First-principles data

We ran HSE06+D3 on AlAsSiS [P3m1] (+1% biaxial strain parallel to (0001)) and found that its electron band mass is 0.56 m₀.
When GaAl3P3As [R3m] (constrained to the GaAl3P3Sb lattice) is calculated with HSE06, the electron band mass is 0.33 m₀.
We ran TASK on GaBN2 [R3m] and found that its electron band mass is 0.41 m₀.
We ran r2SCAN on SrZrTeO6 [P312] and found that its electron band mass is 0.58 m₀.
We ran rVV10 on C2H8MgN2O4Se2 [P2_1/c] (under 8 GPa) and found that its electron band mass is 0.65 m₀.
When Bi2Se2S [R3m] is calculated with r2SCAN+rVV10, the electron band mass is 0.18 m₀.
When C10H16N2O3Te4 [C2/c] is calculated with PBEsol+D3(BJ), the electron band mass is 4.08 m₀.
We ran HISS on Na2NiCl5 [I4mm] (remark: doubtful: it relaxed to a cell whose proportions differ from the given one's by over 8%) and found that its electron band mass is 1.85 m₀.
When C2H6IAs [Pbca] is calculated with optB88-vdW, the electron band mass is 1.28 m₀.
When LuScTa2O8 [P2] (biaxially strained by +1.5% in the (100) plane, cell otherwise fixed) is calculated with LAK (remark: doubtful), the electron band mass is 2.24 m₀.
When Li8SnPbO8 [Amm2] (constrained to the Li8SnGeO8 lattice) is calculated with HSE06, the electron band mass is 0.60 m₀.
We ran HSE06+D3 on GeClF3 [Cmc2_1] (under 3 GPa) and found that its electron band mass is 0.59 m₀.
When Ag2UF8 [I4/mmm] is calculated with PBEsol+U+SOC (remark: doubtful), the electron band mass is 8.80 m₀.
We ran r2SCAN+D3(BJ)-ATM on C7H6ClN3O4S2 [P1] (+1% biaxial strain parallel to (001)) (remark: doubtful) and found that its electron band mass is 4.70 m₀.
When Li3AsS3Te [R3m] is calculated with LDA, the electron band mass is 0.64 m₀.
We ran rVV10 on C8H8BrNO2 [P2_1] and found that its electron band mass is 4.16 m₀.
When Pb6S2SeTe3 [Pmmm] is calculated with r2SCAN (remark: doubtful), the electron band mass is 0.17 m₀.
We ran PBEsol on NaYbSe2 [P6_3/mmc] and found that its electron band mass is 0.48 m₀.
When MnPdO4 [C2/m] is calculated with rev-vdW-DF2 (remark: doubtful), the electron band mass is 2.05 m₀.
We ran r2SCAN on CaHfSiGeO7 [P1] and found that its electron band mass is 0.51 m₀.
When Na2AlH5 [P4/mmm] (+1.2% biaxial strain parallel to (110)) is calculated with AM05, the electron band mass is 0.44 m₀.
We ran TM on Sr4Bi2S [I4/mmm] and found that its electron band mass is 0.08 m₀.
When CsAgO2 [Pmmm] is calculated with HSE12, the electron band mass is 0.91 m₀.
We ran rev-vdW-DF2 on GaAlS2 [P-6m2] and found that its electron band mass is 0.66 m₀.
When Y4N2STeSe [P-1] (P-1 site ordering, fraction of unlike pairs = 80%) is calculated with vdW-DF3-opt2, the electron band mass is 0.63 m₀.
We ran r2SCAN+D3(BJ) on As2SSe2 [R-3m] and found that its electron band mass is 0.15 m₀.
When KNaPH [P3m1] (+1.5% uniaxial deformation along [11-20]) is calculated with BEEF-vdW, the electron band mass is 0.26 m₀.
We ran r2SCAN+D3(BJ) on PbMgZn2Te4 [P3m1] and found that its electron band mass is 0.70 m₀.
We ran r2SCAN on Zn2CdPb4STe6 [Cm] and found that its electron band mass is 0.37 m₀.
When C27H22N2O [P-1] (under 1 GPa) is calculated with HSE06+D3(BJ), the electron band mass is 2.11 m₀.
When KGeBiI6 [P312] is calculated with MS0, the electron band mass is 0.60 m₀.
We ran vdW-DF3-opt1 on CaInI3 [P2_1/m] and found that its electron band mass is 0.62 m₀.